First-principles data

With r2SCAN meta-GGA, we obtain for Pd3BiAs in Immm a bulk resistivity times mean free path along the axis where the product is largest of 17.3 ×10⁻¹⁶ Ω m². Calculations on AuInNi2 in I-4m2 with r2SCAN meta-GGA yield a bulk resistivity times mean free path along the axis where the product is largest of 12.7 ×10⁻¹⁶ Ω m². Calculations on PdPt2Sb in P4/mmm with r2SCAN meta-GGA yield a bulk resistivity times mean free path along the axis where the product is largest of 14.1 ×10⁻¹⁶ Ω m². With r2SCAN meta-GGA, we obtain for Au4In2La in I4/mmm a bulk resistivity times mean free path along the axis where the product is largest of 21.3 ×10⁻¹⁶ Ω m². Calculations on AlIrLaZn2 in Imm2 with r2SCAN meta-GGA yield a bulk resistivity times mean free path along the axis where the product is largest of 29.2 ×10⁻¹⁶ Ω m². With r2SCAN meta-GGA, we obtain for Sr2AuGaN in P21/m a bulk resistivity times mean free path along the axis where the product is largest of 44.9 ×10⁻¹⁶ Ω m². Calculations on Pd8Bi in I4/mmm with r2SCAN meta-GGA yield a bulk resistivity times mean free path along the axis where the product is largest of 10.3 ×10⁻¹⁶ Ω m². Calculations on AlHf6Mo in I4/mmm with r2SCAN meta-GGA yield a bulk resistivity times mean free path along the axis where the product is largest of 25.8 ×10⁻¹⁶ Ω m². With r2SCAN meta-GGA, we obtain for P2S3Sc6Si in C2/m a bulk resistivity times mean free path along the axis where the product is largest of 20.5 ×10⁻¹⁶ Ω m². Calculations on Hf2Co5AlB2 in P4/mbm with r2SCAN meta-GGA yield a bulk resistivity times mean free path along the axis where the product is largest of 47.2 ×10⁻¹⁶ Ω m² and a spin polarisation of the current of 61 %. Calculations on AlBaGe2Zn in I-4m2 with r2SCAN meta-GGA yield a bulk resistivity times mean free path along the axis where the product is largest of 23.2 ×10⁻¹⁶ Ω m². With r2SCAN meta-GGA, we obtain for Ca4SbSi in P4/mmm a bulk resistivity times mean free path along the axis where the product is largest of 34.1 ×10⁻¹⁶ Ω m². With r2SCAN meta-GGA, we obtain for Bi2CrTi6 in P-62m a bulk resistivity times mean free path along the axis where the product is largest of 43.6 ×10⁻¹⁶ Ω m². Calculations on AlAu2CaGa in P4/nmm with r2SCAN meta-GGA yield a bulk resistivity times mean free path along the axis where the product is largest of 35.2 ×10⁻¹⁶ Ω m². With r2SCAN meta-GGA, we obtain for Ru3Sc2Ti in P4/mmm a bulk resistivity times mean free path along the axis where the product is largest of 9.81 ×10⁻¹⁶ Ω m². With r2SCAN meta-GGA, we obtain for AgLa2Si in Amm2 a bulk resistivity times mean free path along the axis where the product is largest of 47.3 ×10⁻¹⁶ Ω m² and a spin polarisation of the current of 13 %. Calculations on GeTe2Y3 in C2/m with r2SCAN+rVV10 yield a bulk resistivity times mean free path along the axis where the product is largest of 30.9 ×10⁻¹⁶ Ω m². With r2SCAN meta-GGA, we obtain for BiCaO5Ti in P21/c a bulk resistivity times mean free path along the axis where the product is largest of 676 ×10⁻¹⁶ Ω m². With r2SCAN meta-GGA, we obtain for MgRu2Ga2 in P4/mbm a bulk resistivity times mean free path along the axis where the product is largest of 28.3 ×10⁻¹⁶ Ω m². With r2SCAN meta-GGA, we obtain for AsLaOZr in P4/nmm a bulk resistivity times mean free path along the axis where the product is largest of 755 ×10⁻¹⁶ Ω m². With r2SCAN meta-GGA, we obtain for Ga4LaMn in Pmma a bulk resistivity times mean free path along the axis where the product is largest of 43.0 ×10⁻¹⁶ Ω m². Calculations on Hf8Ni21 in P-1 with r2SCAN meta-GGA yield a bulk resistivity times mean free path along the axis where the product is largest of 29.6 ×10⁻¹⁶ Ω m². With r2SCAN meta-GGA, we obtain for In3Pd13 in Amm2 a bulk resistivity times mean free path along the axis where the product is largest of 14.4 ×10⁻¹⁶ Ω m². Calculations on CuNiPdPt in P4mm with r2SCAN meta-GGA yield a bulk resistivity times mean free path along the axis where the product is largest of 11.1 ×10⁻¹⁶ Ω m² and a spin polarisation of the current of 41 %. Calculations on KPTc in P4/nmm with r2SCAN+rVV10 yield a bulk resistivity times mean free path along the axis where the product is largest of 57.7 ×10⁻¹⁶ Ω m². With r2SCAN meta-GGA, we obtain for La2Pd5Zn in I4mm a bulk resistivity times mean free path along the axis where the product is largest of 30.6 ×10⁻¹⁶ Ω m². With r2SCAN meta-GGA, we obtain for Y4AuC2S in P-6m2 a bulk resistivity times mean free path along the axis where the product is largest of 89.9 ×10⁻¹⁶ Ω m². With r2SCAN meta-GGA, we obtain for PdRhSnTi in I-4m2 a bulk resistivity times mean free path along the axis where the product is largest of 73.1 ×10⁻¹⁶ Ω m² and a spin polarisation of the current of 5 %. Calculations on CeK3Pa3Se8 in R-3m with r2SCAN+rVV10 yield a bulk resistivity times mean free path along the axis where the product is largest of 136 ×10⁻¹⁶ Ω m² and a spin polarisation of the current of 100 %. Calculations on Ag3Ba2Mg5 in Ibam with r2SCAN meta-GGA yield a bulk resistivity times mean free path along the axis where the product is largest of 27.6 ×10⁻¹⁶ Ω m². With r2SCAN meta-GGA, we obtain for Y3Au5 in P-62m a bulk resistivity times mean free path along the axis where the product is largest of 24.8 ×10⁻¹⁶ Ω m². Calculations on Ba2Ga3Si in Fmmm with r2SCAN meta-GGA yield a bulk resistivity times mean free path along the axis where the product is largest of 76.2 ×10⁻¹⁶ Ω m².